Relaxed structures from a DFT study of V on Pd's site at the 1/2⟨110⟩ edge dislocation in Pd (Fm-3m)

They can include metastable forms and reference structures, such as a clean host or a free molecule. Learned potentials proposed many of the starting structures, and made any amorphous part.

The defect in the perfect supercell (Pd287V), relaxed in PBEsol with the first 48 atoms held:
288
Lattice="21.9351 0 0 10.9675 20.1486 0 0 0 9.4982" pbc="T T T"
Pd 5.484 6.716 0
Pd 8.226 6.716 0
Pd 10.968 6.716 0
Pd 13.709 6.716 0
Pd 9.597 2.239 0.792
Pd 17.822 8.955 0.792
Pd 20.564 8.955 0.792
Pd 23.306 8.955 0.792
Pd 20.564 15.671 0.792
Pd 8.226 4.478 1.583
Pd 10.968 4.478 1.583
Pd 19.193 11.194 1.583
Pd 21.935 11.194 1.583
Pd 9.597 0 2.375
Pd 6.855 6.716 2.375
Pd 9.597 6.716 2.375
Pd 12.339 6.716 2.375
Pd 20.564 13.432 2.375
Pd 16.451 8.955 3.166
Pd 19.193 8.955 3.166
Pd 21.935 8.955 3.166
Pd 24.677 8.955 3.166
Pd 9.597 4.478 3.958
Pd 20.564 11.194 3.958
Pd 5.484 6.716 4.749
Pd 8.226 6.716 4.749
Pd 10.968 6.716 4.749
Pd 13.709 6.716 4.749
Pd 9.597 2.239 5.541
Pd 17.822 8.955 5.541
Pd 20.564 8.955 5.541
Pd 23.306 8.955 5.541
Pd 20.564 15.671 5.541
Pd 8.226 4.478 6.332
Pd 10.968 4.478 6.332
Pd 19.193 11.194 6.332
Pd 21.935 11.194 6.332
Pd 9.597 0 7.124
Pd 6.855 6.716 7.124
Pd 9.597 6.716 7.124
Pd 12.339 6.716 7.124
Pd 20.564 13.432 7.124
Pd 16.451 8.955 7.915
Pd 19.193 8.955 7.915
Pd 21.935 8.955 7.915
Pd 24.677 8.955 7.915
Pd 9.597 4.478 8.707
Pd 20.564 11.194 8.707
Pd 8.226 0.001 0.001
Pd 10.968 0 0.001
Pd 16.452 6.716 0
Pd 19.194 6.712 0
Pd 21.934 6.713 0
Pd 24.676 6.716 0
Pd 13.71 13.432 -0.001
Pd 16.451 13.433 0
Pd 19.192 13.433 0.001
Pd 21.936 13.433 0.001
Pd 24.677 13.432 0
Pd 27.419 13.432 -0.001
Pd 1.366 2.23 0.793
Pd 4.109 2.237 0.79
Pd 6.853 2.238 0.791
Pd 12.341 2.238 0.792
Pd 15.085 2.236 0.79
Pd 17.828 2.23 0.793
Pd 20.564 2.222 0.796
Pd 6.856 8.957 0.791
Pd 9.597 8.958 0.791
Pd 12.337 8.957 0.791
Pd 15.08 8.955 0.791
Pd 26.048 8.955 0.791
Pd 9.596 15.716 0.757
Pd 12.342 15.668 0.791
Pd 15.08 15.671 0.792
Pd 17.822 15.672 0.793
Pd 23.306 15.672 0.793
Pd 26.048 15.671 0.792
Pd 28.786 15.669 0.792
Pd 10.942 17.909 1.541
Pd 30.188 17.909 1.541
Pd 2.742 4.479 1.584
Pd 5.484 4.477 1.583
Pd 13.71 4.476 1.583
Pd 16.451 4.479 1.584
Pd 19.194 4.472 1.584
Pd 21.935 4.472 1.584
Pd 8.226 11.198 1.581
Pd 10.967 11.198 1.581
Pd 13.709 11.193 1.582
Pd 16.451 11.194 1.583
Pd 24.677 11.194 1.583
Pd 27.419 11.193 1.582
Pd 13.699 17.906 1.574
Pd 16.448 17.909 1.581
Pd 19.193 17.91 1.584
Pd 21.936 17.91 1.584
Pd 24.681 17.909 1.581
Pd 27.43 17.906 1.575
Pd 6.851 -0.001 2.373
Pd 12.343 -0.001 2.373
Pd 20.565 -0.001 2.39
Pd 4.113 6.716 2.375
Pd 15.081 6.716 2.375
Pd 17.823 6.716 2.375
Pd 20.564 6.715 2.374
Pd 23.305 6.716 2.375
Pd 9.596 13.44 2.366
Pd 12.338 13.432 2.373
Pd 15.079 13.433 2.376
Pd 17.821 13.434 2.376
Pd 23.307 13.434 2.376
Pd 26.049 13.433 2.376
Pd 28.79 13.432 2.373
Pd 12.328 20.141 2.372
Pd 15.072 20.145 2.37
Pd 26.058 20.145 2.37
Pd 28.802 20.141 2.372
Pd 2.738 2.237 3.164
Pd 5.48 2.236 3.164
Pd 8.225 2.238 3.166
Pd 10.969 2.238 3.166
Pd 13.714 2.236 3.165
Pd 16.456 2.237 3.164
Pd 19.194 2.237 3.173
Pd 21.935 2.237 3.173
Pd 5.484 8.954 3.165
Pd 8.226 8.955 3.165
Pd 10.967 8.955 3.165
Pd 13.709 8.954 3.165
Pd 10.966 15.677 3.15
Pd 13.706 15.672 3.168
Pd 16.448 15.673 3.169
Pd 19.192 15.672 3.168
Pd 21.936 15.672 3.167
Pd 24.68 15.673 3.169
Pd 27.422 15.672 3.168
Pd 30.162 15.677 3.151
Pd 4.113 4.477 3.958
Pd 6.854 4.476 3.957
Pd 12.339 4.476 3.957
Pd 15.081 4.477 3.958
Pd 17.823 4.478 3.959
Pd 20.564 4.479 3.958
Pd 23.306 4.478 3.958
Pd 6.855 11.193 3.957
Pd 9.597 11.192 3.957
Pd 12.338 11.193 3.957
Pd 15.079 11.194 3.957
Pd 17.821 11.195 3.958
Pd 23.307 11.195 3.958
Pd 26.048 11.194 3.957
Pd 12.331 17.91 3.957
Pd 15.073 17.91 3.958
Pd 17.818 17.91 3.958
Pd 20.564 17.91 3.958
Pd 23.311 17.91 3.958
Pd 26.056 17.91 3.958
Pd 28.798 17.91 3.958
Pd 31.532 17.91 3.958
Pd 2.739 -0.001 4.747
Pd 5.481 -0.002 4.747
Pd 8.225 -0.001 4.748
Pd 10.969 -0.001 4.748
Pd 13.714 -0.002 4.747
Pd 16.455 -0.001 4.747
Pd 24.677 6.717 4.75
Pd 8.226 13.434 4.743
Pd 10.967 13.435 4.742
Pd 16.451 6.717 4.75
Pd 19.193 6.716 4.75
Pd 21.935 6.716 4.75
Pd 13.705 13.434 4.751
Pd 16.447 13.435 4.751
Pd 19.192 13.434 4.75
Pd 21.936 13.434 4.75
Pd 24.681 13.435 4.751
Pd 27.423 13.434 4.751
Pd 10.967 20.143 4.765
Pd 30.163 20.143 4.765
Pd 1.371 2.239 5.542
Pd 4.112 2.238 5.539
Pd 6.854 2.238 5.54
Pd 12.34 2.238 5.54
Pd 15.083 2.238 5.539
Pd 17.823 2.239 5.542
Pd 20.565 2.231 5.549
Pd 6.855 8.955 5.541
Pd 9.597 8.957 5.541
Pd 12.338 8.955 5.54
Pd 15.08 8.955 5.54
Pd 26.048 8.955 5.54
Pd 9.596 15.673 5.525
Pd 12.327 15.679 5.543
Pd 15.071 15.675 5.546
Pd 17.818 15.672 5.542
Pd 23.31 15.672 5.543
Pd 26.056 15.675 5.546
Pd 28.801 15.678 5.543
Pd 2.742 4.478 6.333
Pd 5.484 4.477 6.332
Pd 13.71 4.477 6.332
Pd 16.452 4.478 6.333
Pd 19.194 4.473 6.334
Pd 21.935 4.473 6.334
Pd 8.226 11.199 6.332
Pd 10.967 11.199 6.331
Pd 13.71 11.192 6.331
Pd 16.451 11.195 6.332
Pd 24.677 11.194 6.332
Pd 27.418 11.192 6.331
Pd 13.698 17.914 6.341
Pd 16.447 17.911 6.335
Pd 19.193 17.91 6.332
Pd 21.936 17.909 6.332
Pd 24.681 17.911 6.335
Pd 27.43 17.914 6.341
Pd 10.941 17.911 6.374
Pd 30.187 17.911 6.374
Pd 1.375 0.002 7.124
Pd 4.113 0.001 7.123
Pd 6.855 0 7.123
Pd 12.339 -0.001 7.123
Pd 15.081 0.001 7.124
Pd 17.819 0.003 7.124
Pd 4.113 6.716 7.124
Pd 15.081 6.716 7.124
Pd 17.823 6.714 7.125
Pd 20.564 6.713 7.125
Pd 23.305 6.714 7.125
Pd 9.597 13.449 7.12
Pd 12.333 13.441 7.123
Pd 15.076 13.435 7.125
Pd 17.82 13.433 7.124
Pd 23.308 13.433 7.124
Pd 26.052 13.435 7.125
Pd 28.795 13.441 7.123
Pd 31.532 20.104 7.158
Pd 2.742 2.239 7.916
Pd 5.484 2.239 7.915
Pd 8.226 2.239 7.915
Pd 10.968 2.239 7.915
Pd 13.71 2.238 7.915
Pd 16.451 2.239 7.916
Pd 19.195 2.224 7.92
Pd 21.934 2.224 7.919
Pd 5.485 8.955 7.915
Pd 8.227 8.959 7.915
Pd 10.967 8.959 7.915
Pd 13.709 8.955 7.915
Pd 10.94 15.717 7.925
Pd 13.697 15.677 7.919
Pd 16.448 15.673 7.917
Pd 19.193 15.671 7.915
Pd 21.935 15.671 7.915
Pd 24.68 15.673 7.918
Pd 27.431 15.677 7.92
Pd 30.188 15.716 7.925
Pd 4.112 4.477 8.708
Pd 6.855 4.477 8.707
Pd 12.339 4.477 8.707
Pd 15.081 4.477 8.708
Pd 17.823 4.473 8.709
Pd 20.564 4.466 8.709
Pd 23.305 4.473 8.708
Pd 6.856 11.199 8.705
Pd 9.597 11.205 8.705
Pd 12.338 11.199 8.705
Pd 15.08 11.194 8.706
Pd 17.822 11.194 8.707
Pd 23.306 11.194 8.707
Pd 26.048 11.194 8.706
Pd 12.283 17.91 8.707
Pd 15.072 17.91 8.707
Pd 17.826 17.91 8.707
Pd 20.564 17.91 8.707
Pd 23.303 17.91 8.707
Pd 26.057 17.91 8.707
Pd 28.845 17.91 8.707
V 31.532 17.911 8.706
Pd 5.481 -0.002 9.496
Pd 13.713 -0.002 9.496
Pd 8.227 13.447 9.494
Pd 10.966 13.447 9.494
Pd 13.698 20.143 9.494
Pd 27.432 20.143 9.494
Pd 30.188 20.103 9.488
Pd 32.876 20.104 9.489
